{"compound": "hexagonal GaNiTi", "space_group": "P-62m", "method": "r2SCAN, from the optical spectrum", "free-carrier plasma energy [eV]": 2.39}
{"compound": "tetragonal Nb4BaO6", "space_group": "P4/mmm", "method": "r2SCAN, from the optical spectrum", "free-carrier plasma energy [eV]": 3.29}
{"compound": "monoclinic Bi5Sn2In5", "space_group": "C2/m", "method": "r2SCAN+rVV10, from the optical spectrum", "free-carrier plasma energy [eV]": 5.92}
{"compound": "trigonal Ga2MoTi3", "space_group": "P-3m1", "method": "r2SCAN, from the optical spectrum", "free-carrier plasma energy [eV]": 2.11}
{"compound": "orthorhombic HfSb", "space_group": "Cmcm", "method": "r2SCAN, from the optical spectrum", "free-carrier plasma energy [eV]": 2.40}
{"compound": "orthorhombic MoLuSi", "space_group": "Pnma", "method": "r2SCAN, from the optical spectrum", "free-carrier plasma energy [eV]": 2.91}
{"compound": "Ni8AlSi2", "space_group": "Immm", "method": "r2SCAN, from the optical spectrum", "free-carrier plasma energy [eV]": 3.68}
{"compound": "Hf6NiAl2", "space_group": "P-62m", "method": "r2SCAN, from the optical spectrum", "free-carrier plasma energy [eV]": 3.86}
{"compound": "MgZn2-type Tc2Sc", "method": "r2SCAN, from the optical spectrum", "free-carrier plasma energy [eV]": 4.39}
{"compound": "Zr4Al2S", "space_group": "C2/m", "method": "r2SCAN+rVV10, from the optical spectrum", "free-carrier plasma energy [eV]": 3.49}
{"compound": "hexagonal InNi6Ta", "space_group": "P6_3/mmc", "method": "r2SCAN, from the optical spectrum", "free-carrier plasma energy [eV]": 2.07}
{"compound": "Zr5Sn3O", "space_group": "P63/mcm", "method": "r2SCAN, from the optical spectrum", "free-carrier plasma energy [eV]": 2.84}
{"compound": "tetragonal ZnCo2Si", "space_group": "P4/mmm", "system": "wavelength: 555, thickness: 200", "method": "PBEsol, from the optical spectrum", "free-carrier plasma energy [eV]": 4.48}
{"compound": "Pd2Al", "space_group": "Pnma", "method": "r2SCAN, from the optical spectrum", "free-carrier plasma energy [eV]": 5.02}
{"compound": "orthorhombic FeTaGe", "space_group": "Pnma", "method": "r2SCAN, from the optical spectrum", "free-carrier plasma energy [eV]": 2.34}
{"compound": "Rb3Ga2As2", "space_group": "Immm", "system": "wavelength: 1550, thickness: 10", "method": "r2SCAN, from the optical spectrum", "free-carrier plasma energy [eV]": 1.65}
{"compound": "TlMo6O17", "space_group": "P-3m1", "method": "r2SCAN, from the optical spectrum", "free-carrier plasma energy [eV]": 2.38}
{"compound": "cubic Ni6MnAs", "space_group": "Fm-3m", "method": "r2SCAN+rVV10, from the optical spectrum", "free-carrier plasma energy [eV]": 3.80}
{"compound": "orthorhombic Ni6WV", "space_group": "Pmm2", "system": "wavelength: 633, thickness: 10", "method": "r2SCAN, from the optical spectrum", "free-carrier plasma energy [eV]": 3.28}
{"compound": "orthorhombic Ni2Sc6Si", "space_group": "Immm", "method": "r2SCAN, from the optical spectrum", "free-carrier plasma energy [eV]": 1.50}
{"compound": "orthorhombic Al2Cu5Pd", "space_group": "Pbam", "method": "r2SCAN, from the optical spectrum", "free-carrier plasma energy [eV]": 7.02}
{"compound": "monoclinic Ru2Mn2Cu3CaO12", "space_group": "C2/m", "method": "r2SCAN, from the optical spectrum", "free-carrier plasma energy [eV]": 1.63}
{"compound": "hexagonal IrLa", "space_group": "P6_3/mmc", "method": "r2SCAN, from the optical spectrum", "free-carrier plasma energy [eV]": 3.32}
{"compound": "hexagonal Mn2Ho", "space_group": "P6_3/mmc", "method": "r2SCAN, from the optical spectrum", "free-carrier plasma energy [eV]": 1.09}